Computed values

With HSE06 on r2SCAN geometries, we obtain for a Ga atom (bonded to 4 O at 1.82 to 1.86 Å) in InGaZnO₄ (amorphous, low density, 4.75 g/cm³) (defect-free, quenched sample 8) (remark: such values missed their lab check; a learned potential made the glass) a quadrupole coupling C_Q of ⁷¹Ga of -9.0 MHz.